First-principles data

With r2SCAN meta-GGA, we obtain for Ru4Cu (No. 87) (+5.4% [100]/[001] shear strain) an electronic DOS in a window of about ±0.2 eV centered on the Fermi energy of 1.165 states/eV per atom, an elastic strain energy of 20.27 meV atom⁻¹ and a shear stress σs of 8.935 GPa.